Crystal & System & Theory & Remark & Transition-state energy relative to that on the clean surface, both referenced to the gas phase [eV] \\
\hline
reaction Ir(EtCp)(cod)* → Ir(EtCp)* + cod* on Ir(211) precovered with 1.1 (EtCp) per nm² & 1.82 nm² cell, cod: 1,5-cyclooctadiene & rev-vdW-DF2 & this method missed its lab check on clean surfaces' barriers; the layer rearranges into a higher form than its reference, and a lower one may exist; close to its periodic image, so may depend on the cell's size; the search may have missed a lower arrangement of the layer; the clean surface was searched harder than the layer; only an estimate, as no saddle converged & 0.89 \\
CH$_{3}$CH(CH$_{3}$)OH(ads) → CH$_{3}$C(CH$_{3}$)OH(ads) + H(ads) on Rh(111) at a CH$_{2}$CHCH$_{2}$ precoverage of 3.0 nm⁻² & 1.01 nm² surface supercell & rev-vdW-DF2 & this method missed its lab check on clean surfaces' barriers; it binds differently on the clean surface & 0.44 \\
elementary step RuOF$_{4}$* → RuOF$_{3}$* + F* on B-covered Ru(0001) with 23.6 preadsorbed B atoms per nm² & 1.02 nm² surface supercell & optB88-vdW//rev-vdW-DF2 & the same calculation in rev-vdW-DF2 missed its lab check on clean surfaces' barriers; the layer has a lower arrangement that the search missed; the search may have missed a lower arrangement of the layer; it binds differently on the clean surface & -0.22 \\
Mo(acac)3* → Mo(acac)2* + acac* on B-precovered Mo(110) (24.0 B/nm²) & 1.75 nm² cell, acac: acetylacetonate & rev-vdW-DF2 & this method missed its lab check on clean surfaces' barriers; the search may have missed a lower arrangement of the layer; DFT didn't follow the whole path; it binds differently on the clean surface & 4.33 \\
reaction RuCp2* → Ru(Cp)* + (Cp)* on Al-terminated RuAl(100) precovered with 2.5 (Cp) per nm² & 1.61 nm² surface supercell & optB88-vdW//rev-vdW-DF2 & the same calculation in rev-vdW-DF2 missed its lab check on clean surfaces' barriers; only an estimate, as no saddle converged; the clean surface's value is doubtful & 0.89 \\
reaction Cu(P(CH3)3)(acac)* → Cu(P(CH3)3)* + acac* on Al-terminated θ-CuAl2(001) precovered with 10.9 Al per nm² & 1.83 nm² cell, acac: acetylacetonate & optB88-vdW//rev-vdW-DF2 & the same calculation in rev-vdW-DF2 missed its lab check on clean surfaces' barriers; the saddle has no imaginary mode on a rigid slab; an earlier saddle may be higher; it binds differently on the clean surface; the clean surface's cell may differ in width; the clean surface's value is doubtful; the top lies below the separated reactants or products & 0.51 \\